Task: estimate the PBEsol ΔSCF on r2SCAN geometries result for Au on Ti's site in tetragonal SrTiO3 (I4/mcm) (charge +1, atom: Au with 6 O at 1.98 Å, part of the defect) (remark: such values missed their lab check, which had only other elements; the frozen core may make Au's shifts too large).
Answer: Au 4f core-level shift with respect to Au_Ti in the -3 charge state 3.95 eV